First-principles data

r2SCAN+rVV10//rev-vdW-DF2 run on Ru(CF₃C(O)CC(CF₃)O)* → Ru* + CF₃C(O)CC(CF₃)O* on Ru(0001) (remark: the same calculation in rev-vdW-DF2 missed its lab check; the saddle has no imaginary mode on a rigid slab) finished: activation barrier from the adsorbed reactant = 0.69 eV
RPBE//rev-vdW-DF2 run on SiH₃F* → SiH₂F* + H* on Mo(110) (remark: it probably has a faster way to split) finished: activation barrier from the adsorbed reactant = 0.02 eV, energy of the transition state relative to the gas-phase reactant = -1.85 eV